Relaxed structures from a DFT study of the aqueous cleavage of the Zr-O bond of Zr(OH)3-OZr(OH)3 (a cluster model of ZrO2) by oxalic acid; 3 further explicit waters

They can include metastable forms and fragments. Learned potentials proposed many of the starting structures.

An intermediate (2 C, 14 H, 14 O and 2 Zr atoms, singlet), relaxed in B3LYP-D4 in a continuum of water:
32
pbc="F F F"
O 1.474 1.617 1.975
Zr -0.515 0.687 2.157
O -1.199 2.11 3.341
O -2.474 -0.195 1.608
O 0.221 -0.443 0.487
Zr 1.151 -0.057 -1.496
O 2.285 1.271 -0.398
O -0.648 0.943 -1.823
O -1.052 2.153 0.462
O 0.215 -4.202 -2.122
C 0.693 -3.099 -1.857
O 0.147 -1.958 -2.087
C 2.099 -2.981 -1.174
O 2.453 -1.762 -0.958
O 2.75 -3.986 -0.897
O -0.092 -0.695 3.495
O 1.967 0.287 -3.233
O -2.838 -0.405 -0.955
H 1.596 2.527 2.288
H -1.499 3.028 3.346
H -3.28 0.155 2.021
H -2.77 -1.327 -1.247
H -0.799 1.433 -2.645
H -1.918 2.583 0.522
H 0.253 -1.387 0.711
H -2.045 0.051 -1.345
H 0.177 -1.623 3.505
H 3.007 1.804 -0.758
H 2.378 0.438 -4.09
H 1.886 1.544 1.028
H -0.965 1.789 -0.472
H -2.658 -0.299 0.611

The reactants' complex (2 C, 14 H, 14 O and 2 Zr atoms, singlet), relaxed in B3LYP-D4 in a continuum of water:
32
pbc="F F F"
O 2.382 -0.922 1.368
Zr 0.445 -0.728 1.711
O 0.316 -1.333 3.577
O 0.814 1.413 1.966
O 0.085 -0.464 -0.419
Zr -1.631 -0.605 -1.621
O -0.497 1.003 -2.663
O -2.901 0.364 -0.429
O -2.404 -0.896 -3.412
O 2.895 2.592 1.137
C 3.24 2.554 -0.087
O 4.248 3.1 -0.579
C 2.316 1.754 -1.021
O 1.414 2.395 -1.627
O 2.498 0.507 -1.088
O -0.365 -2.722 1.154
O -1.797 -2.533 -0.973
O -1.698 0.057 1.907
H 2.754 -0.479 0.577
H -0.204 -1.822 4.227
H 1.66 1.894 1.605
H 0.281 1.55 -2.292
H -3.839 0.562 -0.561
H -2.108 -0.876 -4.332
H -2.018 -3.3 -1.519
H -2.262 0.224 1.098
H -0.953 -2.769 0.322
H -0.766 -3.275 1.842
H -0.665 1.267 -3.579
H -2.263 -0.37 2.569
H 0.078 2.044 1.974
H 0.945 -0.186 -0.831

The products' complex (2 C, 14 H, 14 O and 2 Zr atoms, singlet), relaxed in B3LYP-D4 in a continuum of water:
32
pbc="F F F"
O 2.409 -1.632 3.215
Zr 0.519 -1.206 2.701
O 0.076 0.062 4.183
O 1.531 0.315 1.35
O 0.485 -2.325 0.741
Zr -0.678 0.125 -2.1
O 1.035 1.075 -3.395
O -2.018 -0.544 -0.747
O -1.445 -0.475 -3.817
O 0.269 3.559 0.266
C -0.137 2.738 -0.546
O 0.229 1.499 -0.622
C -1.201 3.117 -1.627
O -1.54 2.126 -2.373
O -1.633 4.264 -1.698
O -0.354 -2.856 3.416
O 0.732 -1.272 -1.607
O -1.311 -0.278 1.745
H 3.214 -1.128 3.035
H -0.702 0.62 4.318
H 2.44 0.153 1.054
H 1.413 0.529 -4.103
H -2.907 -0.894 -0.897
H -1.799 -0.099 -4.634
H 1.666 -1.201 -1.852
H -1.588 0.609 2.02
H -0.431 -3.741 3.033
H 0.593 -1.906 -0.18
H 1.791 1.455 -2.917
H -1.599 -0.396 0.784
H 1.058 0.785 0.606
H -0.118 -3.078 0.646

An intermediate (2 C, 14 H, 14 O and 2 Zr atoms, singlet), relaxed in B3LYP-D4 in a continuum of water:
32
pbc="F F F"
O -0.129 -1.007 3.842
Zr 0.947 -1.114 2.172
O 2.867 -1.071 3.476
O 2.633 -0.985 0.596
O -0.324 -0.598 0.729
Zr -0.381 0.532 -0.878
O -0.377 1.998 -2.767
O 1.506 0.062 -1.519
O -1.02 -1.005 -2.413
O -3.573 -1.185 -2.47
C -4.291 -0.193 -2.15
O -5.535 -0.143 -2.178
C -3.545 1.104 -1.688
O -2.445 0.925 -1.037
O -4.028 2.206 -1.942
O 1.026 -3.092 1.99
O 0.168 2.186 0.211
O 1.404 1.13 2.235
H -0.44 -0.283 4.401
H 2.822 -0.631 4.341
H 2.291 -0.621 -0.284
H 0.439 2.489 -2.958
H 1.788 -0.203 -2.406
H -0.58 -1.861 -2.514
H 3.707 -0.793 3.074
H 2.316 1.437 2.343
H 1.391 -3.708 1.341
H 0.391 3.06 -0.138
H -1.097 2.648 -2.821
H 0.991 1.657 1.474
H 3.111 -1.804 0.397
H -2.032 -1.136 -2.459

An intermediate (2 C, 14 H, 14 O and 2 Zr atoms, singlet), relaxed in B3LYP-D4 in a continuum of water:
32
pbc="F F F"
O 2.659 -1.205 1.935
Zr 0.689 -0.883 1.96
O 0.319 -1.125 3.896
O 1.005 1.345 2.511
O 0.654 -0.048 -0.035
Zr -0.586 -0.255 -1.764
O 1.527 -0.285 -2.756
O -1.195 -0.848 -3.539
O -2.286 -0.224 -0.69
O -0.436 4.22 0.384
C 0.12 3.306 -0.247
O 1.064 2.564 0.17
C -0.373 3.043 -1.702
O -0.491 1.806 -2.057
O -0.632 3.994 -2.436
O 0.076 -2.705 1.233
O -0.181 -2.397 -1.299
O -1.519 -0.189 1.839
H 3.292 -1.129 1.208
H -0.247 -0.773 4.594
H 1.03 1.977 1.738
H 1.676 -0.812 -3.557
H -1.017 -1.403 -4.309
H -3.168 -0.527 -0.949
H -0.739 -3.071 -1.718
H -2.153 -0.611 2.438
H -0.702 -3.147 1.604
H -0.099 -2.621 -0.305
H 2.303 -0.421 -2.187
H -1.922 -0.208 0.921
H 0.397 1.723 3.164
H 0.934 0.908 -0.046

An intermediate (2 C, 14 H, 14 O and 2 Zr atoms, singlet), relaxed in B3LYP-D4 in a continuum of water:
32
pbc="F F F"
O -0.68 2.143 0.219
Zr 0.963 1.434 -1.273
O -0.741 0.099 -2.006
O 2.081 2.975 -0.686
O 1.338 0.035 0.084
Zr 0.32 -1.205 1.221
O -0.954 -1.844 -0.237
O -0.789 0.289 2.068
O -0.271 2.901 -2.577
O 3.163 -4.319 1.836
C 2.427 -3.336 1.864
O 1.566 -3.002 0.968
C 2.478 -2.336 3.07
O 1.644 -1.361 2.953
O 3.257 -2.516 4.002
O 2.1 0.842 -2.801
O -0.941 -2.689 2.586
O -2.75 1.833 -2.757
H -0.83 1.505 0.984
H -0.928 -0.687 -1.409
H 1.968 3.684 -0.039
H -1.264 -2.734 -0.453
H -1.355 0.288 2.851
H -1.908 -2.644 2.516
H -1.23 2.684 -2.702
H -3.2 1.757 -3.613
H 2.081 0.054 -3.362
H -3.434 2.117 -2.129
H -0.743 -2.689 3.537
H -1.553 2.356 -0.145
H -0.222 3.839 -2.334
H -1.594 0.528 -2.237

An intermediate (2 C, 14 H, 14 O and 2 Zr atoms, singlet), relaxed in B3LYP-D4 in a continuum of water:
32
pbc="F F F"
O -0.202 -1.033 2.6
Zr 1.155 0.407 2.082
O 2.81 -0.115 3.017
O 2.449 1.701 0.725
O -0.296 1.169 0.596
Zr -1.658 0.414 -0.856
O -2.245 -0.818 0.995
O -0.708 1.351 -2.37
O 1.717 -1.139 0.447
O -2.792 -3.168 -2.883
C -2.235 -2.262 -2.273
O -2.764 -1.134 -1.934
C -0.743 -2.399 -1.821
O -0.316 -1.337 -1.22
O -0.1 -3.418 -2.038
O 0.606 1.879 3.32
O -3.258 1.524 -0.712
O 1.957 1.63 -1.864
H -1.491 -0.969 1.656
H 3.739 -0.366 2.949
H 3.41 1.645 0.843
H 0.99 1.52 -2.066
H -1.041 2.103 -2.881
H 2.537 -0.958 -0.038
H -0.179 2.129 0.495
H 2.387 0.864 -2.275
H -0.201 2.411 3.275
H -2.659 -1.68 0.835
H -4.213 1.634 -0.786
H 0.061 -1.961 2.692
H 1.012 -1.289 -0.243
H 2.271 1.669 -0.267

An intermediate (2 C, 14 H, 14 O and 2 Zr atoms, singlet), relaxed in B3LYP-D4 in a continuum of water:
32
pbc="F F F"
O 1.193 2.068 1.459
Zr -0.72 1.049 2.111
O -1.131 2.477 3.399
O -2.527 0.11 2.067
O -0.113 -0.493 0.316
Zr 1.377 -0.062 -1.588
O 2.618 0.562 -0.1
O 0.111 1.535 -1.742
O -1.37 2.123 0.249
O -0.704 -3.552 -2.803
C 0.061 -2.708 -2.345
O -0.023 -1.434 -2.52
C 1.282 -3.124 -1.459
O 1.969 -2.118 -1.043
O 1.51 -4.308 -1.223
O 0.364 -0.198 3.203
O 2.507 0.184 -3.176
O -2.545 -1.09 -0.339
H 1.127 2.942 1.043
H -1.69 3.265 3.388
H -3.348 0.551 2.332
H -2.769 -2.033 -0.323
H 0.067 2.106 -2.523
H -2.299 1.993 0.005
H 0.264 -1.275 0.755
H -1.007 -0.81 -0.055
H 0.957 -0.937 3.014
H 3.205 -0.008 0.418
H 3.41 0.475 -3.361
H 1.806 1.512 0.871
H -0.813 1.938 -0.591
H -2.771 -0.738 0.562

The products' complex (2 C, 14 H, 14 O and 2 Zr atoms, singlet), relaxed in B3LYP-D4 in a continuum of water:
32
pbc="F F F"
O 0.661 -0.99 4.057
Zr -0.776 -1.189 2.676
O -2.343 -0.589 3.767
O -0.055 0.853 2.027
O 0.573 -1.775 0.944
Zr -0.274 1.071 -1.895
O 0.471 -0.25 -3.691
O -1.481 -0.536 -1.543
O -1.189 2.171 -3.255
O 3.535 -0.043 -0.304
C 2.575 0.442 -0.889
O 1.361 -0.001 -0.855
C 2.725 1.718 -1.78
O 1.614 2.115 -2.292
O 3.825 2.243 -1.932
O -1.049 -3.169 2.806
O -0.742 2.034 -0.183
O -2.17 -0.822 0.938
H 1.171 -0.21 4.311
H 1.102 -0.954 -3.47
H 0.856 1.119 2.221
H -3.265 -0.475 3.499
H -1.42 -1.389 -1.996
H -0.992 2.785 -3.974
H -1.151 2.905 -0.082
H -2.952 -0.266 1.07
H -0.559 -3.885 2.38
H 0.896 -1.123 0.26
H 0.861 0.227 -4.443
H -1.894 -0.726 -0.035
H -0.333 1.325 1.176
H 0.419 -2.617 0.489

A reactant or product on its own (2 C, 4 H, 7 O and 1 Zr atoms, singlet), relaxed in B3LYP-D4 in a continuum of water:
14
pbc="F F F"
O -2.758 -1.381 2.141
C -1.868 -1.025 1.396
O -1.271 -1.873 0.591
C -1.432 0.483 1.409
O -2.016 1.234 2.171
O -0.483 0.834 0.61
Zr 1.033 0.67 -0.759
O 0.693 -1.264 -1.087
O 0.72 1.758 -2.357
O 2.789 0.971 0.049
H -0.54 -1.54 -0.017
H 0.479 -1.665 -1.944
H 1.298 2.413 -2.778
H 3.356 0.386 0.574
